Simulation summary

Compound & Space group & Theory & Result \\
\hline
ZnPd$_3$Ni & P4/nmm, tetragonal & r2SCAN meta-GGA & volumetric mass density 10.75 g cm⁻³; E$_{coh}$ per atom 3.95 eV per atom; total density of states (TDOS) at E$_F$ 0.44 per eV per atom \\
CdBePN3 & Cc & HSEsol & mean atomic volume 10 Å³ per atom \\